HSE12 run on La4Ru4SnGeSi2 in I4mm finished: calculated electronic band gap = 0.00 eV
r²SCAN run on (100) tetragonal FeCoGa surface in I4mm, 5.7 Å slab finished: calculated electronic band gap = 0.00 eV